First-principles data

HSE06 + SOC run on zinc silicate-II, hole carriers (remark: The holes are so heavy that they may hop rather than move in bands, which the calculation assumes) finished: S (900 K, doping 1e+18 cm⁻³) = 891 μV K⁻¹, S (900 K, doping 1e+19 cm⁻³) = 693 μV K⁻¹, S (900 K, doping 1e+20 cm⁻³) = 494 μV K⁻¹, S (900 K, doping 1e+21 cm⁻³) = 296 μV K⁻¹
HSE06 + SOC run on Sb₂Te₅ (C2/m), electrons in the conduction band finished: S (900 K, doping 1e+21 cm⁻³) = -92 μV K⁻¹
HSE06 + SOC run on MgBi₂Ba₃O₉ (P-3m1), hole carriers finished: S (900 K, doping 1e+18 cm⁻³) = -294 μV K⁻¹, S (900 K, doping 1e+19 cm⁻³) = 372 μV K⁻¹, S (900 K, doping 1e+20 cm⁻³) = 470 μV K⁻¹, S (900 K, doping 1e+21 cm⁻³) = 278 μV K⁻¹
r²SCAN + SOC run on tetradymite-type Bi₂Te₂Se, electrons in the conduction band (remark: The undoped crystal's own electrons and holes change the coefficient by 10 μV/K or more up to 10¹⁸ per cm³ at 300 K, up to 10¹⁹ at 600 K and up to 10²⁰ at 900 K, and the second set's often at heavier doping and lower temperature too. Those values hang on the gap, and on giving electrons and holes the same relaxation time. r2SCAN usually makes a gap too narrow. HSE06 gives these bands a gap of 0.27 eV) finished: S (900 K, doping 1e+18 cm⁻³) = -16 μV K⁻¹
r²SCAN + SOC run on rucklidgeite (Bi₂PbTe₄), electrons in the conduction band (remark: The undoped crystal's own electrons and holes change the coefficient by 10 μV/K or more up to 10¹⁸ per cm³ at 300 K, up to 10¹⁹ at 600 K and up to 10²⁰ at 900 K, and the second set's often at heavier doping and lower temperature too. Those values, of which some even have their sign reversed, hang on the gap, and on giving electrons and holes the same relaxation time. r2SCAN usually makes a gap too narrow. HSE06 gives these bands a gap of 0.11 eV) finished: S (900 K, doping 1e+19 cm⁻³) = 19 μV K⁻¹
HSE06 + SOC run on ScCuSrS₃ (Cmcm), hole carriers finished: S (900 K, doping 1e+18 cm⁻³) = 688 μV K⁻¹, S (900 K, doping 1e+19 cm⁻³) = 491 μV K⁻¹, S (900 K, doping 1e+20 cm⁻³) = 299 μV K⁻¹, S (900 K, doping 1e+21 cm⁻³) = 134 μV K⁻¹
r²SCAN + SOC run on C14 HfAl2 (P63/mmc), electrons (remark: The undoped crystal's own electrons and holes change the coefficient by 10 μV/K or more up to 10²¹ per cm³ at 300 K, up to 10²¹ at 600 K and up to 10²¹ at 900 K, and the second set's often at heavier doping and lower temperature too. Those values hang on the overlap, and on giving electrons and holes the same relaxation time. HSE06 gives these bands no gap) finished: S (900 K, doping 1e+19 cm⁻³) = -9 μV K⁻¹
HSE06 + SOC run on Ba₃BO₃P (P6₃/mmc), hole carriers finished: S (900 K, doping 1e+21 cm⁻³) = 121 μV K⁻¹
HSE06 run on Sm3TlC (Pm-3m), electrons finished: S (900 K, doping 1e+18 cm⁻³) = 22 μV K⁻¹, S (900 K, doping 1e+19 cm⁻³) = 20 μV K⁻¹, S (900 K, doping 1e+20 cm⁻³) = -5 μV K⁻¹, S (900 K, doping 1e+21 cm⁻³) = -96 μV K⁻¹
r²SCAN + SOC run on MoSeS (P-6m2), holes (remark: The undoped crystal's own electrons and holes change the coefficient by 10 μV/K or more up to 10¹⁸ per cm³ at 600 K and up to 10¹⁹ at 900 K, and the second set's often at heavier doping and lower temperature too. Those values hang on the gap, and on giving electrons and holes the same relaxation time. r2SCAN usually makes a gap too narrow. HSE06 gives these bands a gap of 0.97 eV) finished: S (900 K, doping 1e+18 cm⁻³) = 7 μV K⁻¹
HSE06 + SOC run on Ag₄P₂S₇ (C2/c), electrons in the conduction band finished: S (900 K, doping 1e+21 cm⁻³) = -110 μV K⁻¹
HSE06 + SOC run on X2-lutetium oxyorthosilicate (C2/c), hole carriers finished: S (900 K, doping 1e+18 cm⁻³) = 775 μV K⁻¹